Computed values

calcium magnesium silicide (Ca₅Mg₃Si₄) (space group P4̄3m) was studied in DFT-HSE06, where its enthalpy of mixing ΔH_mix from the Fm3̄m end members Mg₂Si and Ca₂Si equals 5.238 meV per atom.